{"compound": "Cl-terminated Si(001)-(2×1)", "system": "band of the symmetric Si-Cl stretch of Cl bonded to Si (mixed with the motion of the slab's own bonds; Si-Si stretch of Si bonded to three Cl and Si; one mode per cell) at the reacting site after the step SiCl2(g) + Cl* → SiCl3* (at a surface Si atom), 2.4 nm² per periodic cell", "method": "DFT-PBEsol", "remark": "the product may have lower forms; less sure, as it couples to atoms that were held", "harm. freq. [1/cm]": 384}
{"compound": "monoclinic IGZO", "space_group": "P2/m", "system": "gallium vacancy (VGa), ordered cations, spin moment of 1 μB in the 0 charge state and 0 μB in the -1 charge state", "method": "HSE06 + one-dimensional multiphonon theory", "remark": "one charge is never the lowest (negative U); the same atoms are lower as another defect; the carrier changes its orbital on the way; from an extrapolated curve; near or past the s-wave limit, so it only shows fast capture; depends on where the coupling is taken; such values missed their lab check badly, and real capture can be far faster", "direct non-radiative multiphonon capture cross-section for holes at room temperature, defect initially in charge state -1 [cm²]": 4.3e-14, "direct non-radiative multiphonon capture cross-section for holes at 150 K, defect initially in charge state -1 [cm²]": 6e-14, "direct non-radiative multiphonon capture cross-section for holes at 450 K, defect initially in charge state -1 [cm²]": 3.4e-14, "direct multiphonon rate coefficient for hole capture at room temperature into the defect with initial charge q = -1 [cm³/s]": 3.5e-07, "Ea(σp) near 300 K, q = -1 before capture [eV]": -0.01}
{"compound": "CrB-type NbB", "space_group": "Cmcm", "system": "(001) top surface, current in that plane and perpendicular to [100], single crystal with fully diffuse surfaces", "method": "r²SCAN + a Boltzmann size-effect model", "remark": "not checked against measurements; its bulk resistivity comes from a calculation that missed its lab check", "square-wire resistivity at 295 K and 5 nm linewidth [μΩ cm]": 32.1, "square-wire resistivity at 295 K and 10 nm linewidth [μΩ cm]": 20.5, "square-wire resistivity at 295 K and 20 nm linewidth [μΩ cm]": 14.6}
{"compound": "a-SiO2 with an OH site density of 4.1 sites/nm²", "system": "reaction O-H* + HfCp2Cl2 → O-Hf(C5H5)Cl2* + CpH (HfCp2Cl2 = dichlorobis(cyclopentadienyl)hafnium) at a full inhibitor layer of (dimethylamino)trimethylsilane (bound by SiMe3(NMe2) + H* → SiC3H9* + C2H7N; 2.8 per nm²), in-plane cell area 1.45 nm²", "method": "HSE06-D3(BJ)//r²SCAN+rVV10", "remark": "not checked against measurements; one patch of a glass that a learned potential made; the slab has a lower form", "ΔE_rxn (separated reactants → separated products) [eV]": 0.80}
{"compound": "4H-SiC (space group P6₃mc) in which As replaces 2.08% of the Si atoms (1.0×10²¹ cm⁻³)", "system": "ordered array of neutral impurities on quasi-cubic (k) sites, 4 nearest-neighbor C, pure host's r2SCAN lattice, local symmetry 3m, spin-orbit coupling neglected", "method": "LAK on r²SCAN geometries", "remark": "not checked against measurements; another form is close in energy, and other methods may prefer it", "number of conduction-band electrons per donor": 1}
{"compound": "gaseous IrHF5", "method": "ωB97M-V//PBE0-D3(BJ)", "multiplicity (2S + 1) of the ground state": 4}
{"compound": "TiO2 in its anatase form", "system": "(001) film strained 50% of the way to the lattice of SrRuO3, space group I41/amd, the ideal anatase cell's axes a ≤ b, single domain at 0 K and fixed strain", "method": "DFT (LDA)", "remark": "the same calculation in r2SCAN+rVV10 missed its lab check", "large-signal out-of-plane permittivity over ±1 MV/cm": 26.7, "induced polarization along the film normal at E = 1 MV/cm [μC/cm2]": 2.27, "electrostatic energy density stored at 1 MV/cm along the film normal [J/cm³]": 1.13}
{"compound": "aqueous [TeO2(HO2)(OH)3]²⁻", "system": "octahedral, singlet, ligand bound by 1 O, protonated at O; ligand, in any protonation state: peroxide", "method": "ωB97M-V/SMD//B3LYP-D4 with no outer waters", "ligand O–Te Wiberg bond order": 0.43, "lowest tellurium–oxido Wiberg bond order": 0.83, "maximum tellurium–oxo bond order (Wiberg)": 0.86, "WBI_min(Te–OH)": 0.51, "max. WBI(Te–OH)": 0.53}
{"compound": "Zn and V co-doped wurtzite AlN (16.7% and 8.33% of cation sites, respectively)", "system": "unstressed, disorder represented by a single Al36Zn8V4N48 quasirandom cell", "method": "DFT (LDA)", "remark": "the same calculation in r2SCAN+rVV10 missed its lab check; the gap is narrow, which makes responses unsure", "kt² [%]": 6.3}
{"compound": "hydrogen-free a-SiOC containing 9 at.% carbon (Si42C10O64 cell)", "system": "reaction Si-O + NH3 → Si-NH2 + H-O of one molecule with one Si-O bond, scission of a representative 1.61 Å bond, with 4 O around the attacked silicon and 2 Si subtending 122° at the leaving oxygen", "method": "r²SCAN+rVV10", "remark": "not checked against measurements; the glass is a bond-switching model", "relative energy ΔE of the reactant complex (free gas + empty glass = 0) [eV]": -0.42}
{"compound": "decomposition of SiF3I* into SiF3* and I* over Ni/Si-terminated NiSi(010) (lattice constants ordered b < a < c)", "method": "RPBE//rev-vdW-DF2", "remark": "not checked against measurements", "ΔE of reaction with adsorbates at infinite separation [eV]": -1.02}
{"compound": "Lu-substituted wurtzite GaN (16.7% cation-site substitution)", "system": "(0001) film, +2% epitaxial strain, one Ga40Lu8N48 SQS supercell", "method": "r²SCAN+rVV10", "mean Born effective charge of Ga, ⊥ c [e]": 2.70, "mean Born dynamical charge of Ga along [0001] or [001] (c axis) [e]": 2.79, "mean Born effective charge of Lu, ⊥ c [e]": 2.81, "mean Born dynamical charge of Lu along [0001] or [001] (c axis) [e]": 3.32, "mean Born effective charge of N, ⊥ c [e]": -2.72, "mean Born dynamical charge of N along [0001] or [001] (c axis) [e]": -2.88}
{"compound": "gas-phase negative ion formation via e⁻ + BeBr2 → BeBr + Br⁻", "method": "B2GP-PLYP-D3(BJ)//ωB97X-D3(BJ)", "remark": "not checked against measurements", "minimum energy thermochemically required for the reaction at 0 K [eV]": 1.49}
{"compound": "cubic gallium arsenide", "space_group": "F-43m", "system": "[11-2] shear on (111) at fixed hydrostatic p = 4 GPa, other σij relaxed, σ and ε taken with respect to the unsheared state at p", "method": "DFT-r2SCAN", "lowest phonon frequency at 24.5% shear strain (small-supercell wavevectors, translational modes excluded, negative if imaginary) [THz]": 1.83}
{"compound": "lead interstitial in amorphous Pd78Cu6Si16", "system": "initial guess: largest voids, structure relaxed, mean across sites", "method": "DFT-r2SCAN", "remark": "a learned potential made the glass", "Bader charge of Pb at the saddle point of the lowest-barrier hop [e]": 0.61, "VB(Pb) at the TS of the lowest-Ea hop [Å3]": 18.5, "μ(Pb) at the saddle point, lowest-barrier hop [μB]": 0.0, "nearest-neighbor distance of Pb at the saddle point of the lowest-barrier hop [Å]": 2.60}
{"compound": "the reaction WHCp2* → WH(Cp)* + (Cp)* on W(110)", "method": "rev-vdW-DF2", "remark": "this method puts whole depositions too far uphill", "ΔE of reaction with adsorbates at infinite separation [eV]": -0.29}
{"compound": "MgO", "space_group": "Fm-3m", "system": "recoiling O atom, bonded to 6 Mg, 184-atom cell at 0 K, kicked along [-0.73 -0.14 -1], 37° from pointing at a bonded neighbour, on a line that passes 0.6 Å from the O atom 2.9 Å ahead, one trajectory after a recoil of 27.1 eV", "method": "PBEsol on r²SCAN geometries", "remark": "not checked against measurements", "stored energy E_stored of the displacement damage after structural relaxation [eV]": 9.31}
{"compound": "SiO2/4H-SiC stack with (0001) and (000-1) interfaces", "system": "O atom (bonded to 1 H at 0.97 Å and 1 Si at 1.65 Å with an angle of 112°; bonded to the added H; 3.1 Å into the amorphous SiO2 from the interface at the Si face (0001) of 4H-SiC) at interstitial H (charge +1; 3.8 Å into the amorphous SiO2 from the interface at the Si face (0001) of 4H-SiC) in a stack", "method": "HSE06 ΔSCF", "remark": "atoms' shifts narrowly missed their lab check; one small model of the interface; a bond of the stack has broken", "O 1s XPS peak shift toward higher binding energy from the average position inside the amorphous SiO2 before the defect is introduced [eV]": 1.54}
{"compound": "the gas-phase dissociative electron attachment e⁻ + Sn(CH2SiMe3)Cl3 → SnCl3 + CH2SiMe3⁻", "method": "r²SCAN-D4//ωB97X-D3(BJ)", "remark": "not checked against measurements", "minimum energy thermochemically required for the reaction at 0 K [eV]": 2.01}
{"compound": "cubic TlHg", "space_group": "Pm-3m", "system": "r2SCAN lattice parameters and atomic positions", "method": "r²SCAN + Boltzmann transport with a constant relaxation time", "remark": "this method missed its lab check on Hall coefficients for a constant mean free path", "ordinary Hall effect (OHE) coefficient at 295 K (weak field, negative for electrons) [×10⁻¹⁰ m³/C]": -2.32}
{"compound": "BN", "space_group": "F-43m", "system": "vacancy on N's site, charge +3, no free-carrier scattering, 1e20 defects/cm³", "method": "HSE06 (partly with r²SCAN force constants) + T-matrix and Boltzmann transport", "remark": "the same calculation in r2SCAN missed its lab check on dopants that give free carriers; the defect's scattering is probably a little low; a lower structure may have been missed; this charge state may not be the stable one", "phonon thermal conductivity kph at room temperature for a Casimir length of 20 nm [W/m·K]": 45.7, "phonon thermal conductivity kph at room temperature for a Casimir length of 100 nm [W/m·K]": 92.8, "phonon thermal conductivity kph at room temperature for a Casimir length of 1000 nm [W/m·K]": 163}
{"compound": "orthorhombic platinum dibismuthide", "space_group": "Pbca", "system": "r2SCAN-optimized geometry with lattice parameters a < b < c", "method": "HSE06 + Boltzmann transport with a constant mean free path", "remark": "the same calculation in r2SCAN missed its lab check; without dispersion, so weakly bound layers or chains may lie too far apart", "Hall carrier density at 295 K from the absolute value of the average Hall coefficient [×10²² cm⁻³]": 0.803, "Hall mobility μH at 295 K per nanometer of mean free path [cm²/(V s)]": 1.83}
{"compound": "polar orthorhombic (Pca21) Hf0.25Zr0.75O2 with Ce on 3.12% of the cation sites", "system": "stress-free, one quasi-random Zr24Hf7CeO64 cell, single domain, axis 1 the long one and 3 along the polarization as counted from fluorite", "method": "DFT-r2SCAN", "remark": "not checked against measurements", "elastic constant C44 [GPa]": 87, "elastic constant C55 [GPa]": 83, "elastic constant C66 [GPa]": 121}
{"compound": "rhombohedral calcium disilicide", "space_group": "R-3m", "system": "calcium vacancy (VCa)", "method": "RPBE", "remark": "the same calculation in r2SCAN missed its lab check on diffusion in compounds", "Em in the basal plane [eV]": 1.11, "basal-plane diffusion activation energy Q, E_f + Em, stoichiometric composition at 300 °C [eV]": 1.92}